Simulation summary

- IrYH6 (11-20) (R-3m): DFT (r2SCAN) ionization energy 6.08 eV
- UNa4O5 (110) (I4/m): r2SCAN+rVV10 ionization energy 4.47 eV